Simulation summary

Ir₃MnLa₂Si₄ in #115 was studied in r2SCAN, where its occupation n_5d per La atom equals 2.3, its occupied La 5d band center relative to the Fermi level equals -2.86 eV, its occupation n_4f per La atom equals 0.2, its occupied La 4f band center relative to the Fermi level equals -1.99 eV, its occupation n_3d per Mn atom equals 5.6 and its occupied Mn 3d band center relative to the Fermi level equals -2.84 eV.

Within r2SCAN, Al₂Co₉Y in #127 is found to have a saturation magnetic polarisation Js of 1.08 T and a P(EF) of -66 %.

Within r2SCAN, Al₅Pt₆Mn in #12 is found to have a distance between the nearest platinum and aluminum atoms of 2.59 Å and a distance between the nearest manganese and aluminum atoms of 2.76 Å.

Within r²SCAN+U+rVV10, NiLiCs₂Cl₆ in #164 is found to have a nickel site moment of 1.34 Bohr magnetons and a chlorine site moment of -0.05 Bohr magnetons.

Within r2SCAN, IrSr₂BaO₆ in #14 is found to have a hole effective mass mh* at 16° from the (001) normal of 8.1 m_0, a b-axis hole effective mass of 9.2 m_0 and a hole effective mass at 16 degrees from the crystallographic a direction of 16 m_0.

Within r2SCAN, Au₆Co₃La₁₄ in #156 is found to have an occupation n_5d per Au atom of 9.5 and an occupied Au 5d band center relative to the Fermi level of -5.11 eV.

Within r²SCAN+rVV10, Ba3Te2F2 in C2/m is found to have an elastic constant C44 of 32.8 GPa, an elastic constant C55 of 16.7 GPa, an elastic constant C66 of 8.5 GPa, an elastic constant C15 of 1.2 GPa, an elastic constant C25 of -2.2 GPa and an elastic constant C35 of -10.2 GPa.

MnLi₅I₈ in #65 was studied in r²SCAN+U+rVV10, where its abs(m_spin) on Mn (SOC) equals 4.39 Bohr magnetons and its total ms (with SOC) equals 4.16 μB per formula unit.